Computed values

product complex of the gas-phase ligand exchange WH2Cp2 + BCl3 → WHCp2Cl + BHCl2, spin multiplicity 1 | PBE0-D3(BJ)//ωB97X-D3(BJ) (remark: not checked against measurements) | enthalpy at 298 K relative to the separated reactants: -46.4 kJ/mol
amorphous Ga-Zn oxide (Ga:Zn = 5:1), O atom (bonded to 2 Ga and 1 Zn at 1.89 to 1.94 Å), defect-free, quenched sample 6 | r2SCAN with semicore states (remark: such values missed their lab check; a learned potential made the glass) | quadrupole coupling C_Q of ¹⁷O: 4.93 MHz
single Mn atom adsorbed on Rh(111), not reacted with the substrate | r2SCAN+rVV10 (remark: this method missed its lab check; the slab's magnetism may be an artefact) | binding energy against the free atom (positive if bound): 3.72 eV
h-BN in P6₃/mmc, Al_B–Al_B pair, at the measured lattice, charge +1, spin 1/2, about C2 symmetry, nucleus: N with 2 B at 1.42 to 1.43 Å and 1 Al at 1.77 Å, 2.63 Å from the atom with the most spin, mean of 2 alike | DD-PBE0 on HSE06 geometries | isotropic ¹⁴N hyperfine coupling a: 10.3 MHz | axial ¹⁴N hyperfine coupling b (A∥ = a + 2b): 4.74 MHz | quadrupole coupling eQVzz/h of ¹⁴N: -1.42 MHz | net spin on the atom (in its Voronoi cell): 0.080 electrons
MgO in Fm3̄m, Na_Mg–Al_Mg pair, energetically preferred configuration in each charge state | DFT-r2SCAN (remark: not checked against measurements) | relaxation volume (charge 0): 0.5 Å³ | slope of the formation energy with tensile biaxial strain in the (001) plane (charge 0, minimum over orientations): -9 meV/% | slope of the formation energy with tensile biaxial strain in the (001) plane (charge 0, maximum over orientations): -3 meV/% | slope of the formation energy with tensile strain under uniaxial stress along [110] (charge 0, minimum over orientations): -13 meV/% | slope of the formation energy with tensile strain under uniaxial stress along [110] (charge 0, maximum over orientations): 10 meV/%
amorphous InGaZnO₄ surface with 6.9 OH groups per nm², band of the O-H stretch of hydrogen-bonded OH bonded to two Zn (one mode per cell) at the reacting site after the step O-SiH3* + H2O → O-SiH2(OH)* + H2 (earlier: SiH3(NiPr2) binds at O-H and loses NiPr2 as HNiPr2), 1.2 nm² surface cell | r2SCAN+rVV10 (remark: such values missed their lab check in r2SCAN+rVV10; one small patch, and a learned potential made the glass; the product may have lower forms; rough for a hydrogen-bonded group) | anharmonic wavenumber (Morse estimate): 3441 cm-1
sixfold-coordinated site on GaF₃(011̄2), top Ga atom (originally bonded to 6 F) carrying 1 OCH3 (the surface has 1 F fewer), 2.01 nm² supercell | r2SCAN+rVV10 (remark: a state may be metastable) | Bader charge of the Ga atom: 2.19 e | total Bader charge of the ligands: -0.58 e | outward displacement of the Ga atom: 0.05 Å | length of the Ga atom's shortest bond to the surface: 1.94 Å | number of the Ga atom's remaining bonds to the surface: 4
a single Pt adatom on bare RuO2(110) | transition-state theory on rev-vdW-DF2 (remark: the same calculation in r2SCAN+rVV10 missed its lab check on barriers; the search for paths was incomplete; a saddle lies slightly off the traced path) | rate per path of hopping in the easiest direction (25 °C): 0.047 s⁻¹ | rate per path of hopping in the easiest direction (100 °C): 31 s⁻¹ | rate per path of hopping in the easiest direction (250 °C): 52000 s⁻¹ | rate per path of hopping in the easiest direction (400 °C): 3.1e+06 s⁻¹
polar orthorhombic (Pca21) ZrO2 with Mg on 3.12% of the cation sites and Ta on 6.25% of the cation sites, stress-free, one quasi-random Zr29Ta2MgO64 cell, uniform polarization reversal through the tetragonal structure | r2SCAN+rVV10 (remark: not checked against measurements) | switching barrier: 39.2 meV per formula unit | energy of the reversed state relative to the start, with the dopants left in place: -0.8 meV per formula unit | spontaneous polarization (half the charge switched along c): 53.4 μC/cm²
oxidation in water of the germanium–hydrogen bond of GeH(GeH₃)(OH)-H, a cluster representing germanium, by H₂O₂, stepwise oxidation mechanism, 3 additional explicit waters, etchant concentration 1 mol/L | ωB97M-V/SMD//B3LYP-D4 (remark: this method missed its lab check; ωB97M-V's barriers for Ge and SiGe are far above those from measured etch rates) | gas-phase electronic part of the Gibbs energy barrier at 25 °C: 76.3 kJ/mol | continuum solvation part of the Gibbs energy barrier at 25 °C: 31.3 kJ/mol | zero-point part of the Gibbs energy barrier at 25 °C: -1.3 kJ/mol | thermal enthalpy part of the Gibbs energy barrier at 25 °C: 1.3 kJ/mol | entropic (-TΔS) part of the Gibbs energy barrier at 25 °C: 47.3 kJ/mol
gaseous RuH(iPr-amd)(CO)2, name: dicarbonyl(N,N'-diisopropylacetamidinato)hydridoruthenium | binary-encounter-Bethe (BEB) theory on Hartree-Fock orbitals with an ωB97M-V threshold (remark: not checked against measurements) | electron-impact ionization rate coefficient (Maxwellian electrons, kT = 2 eV): 9e-16 m³/s | electron-impact ionization rate coefficient (Maxwellian electrons, kT = 3 eV): 6.2e-15 m³/s | electron-impact ionization rate coefficient (Maxwellian electrons, kT = 5 eV): 3.9e-14 m³/s | electron-impact ionization rate coefficient (Maxwellian electrons, kT = 10 eV): 2.1e-13 m³/s
germanium-doped cubic BN (space group F-43m), 1.56% N-site substitution, 1.3×10²¹ cm⁻³, neutral dopants in a periodic supercell, lattice constants fixed at the undoped r2SCAN values, 3m site symmetry, without SOC | LAK on r2SCAN geometries (remark: not checked against measurements; another form is close in energy, and other methods may prefer it) | theoretical mean energy of the lowest minority-spin Ge p level in the gap (above the valence band edge): 1.89 eV | theoretical bottom of the lowest minority-spin Ge p level in the gap (above the valence band edge): 1.72 eV | theoretical top of the lowest minority-spin Ge p level in the gap (above the valence band edge): 2.13 eV | filling of the lowest minority-spin Ge p level in the gap: 100 % | share on Ge of the lowest minority-spin Ge p level in the gap: 35 %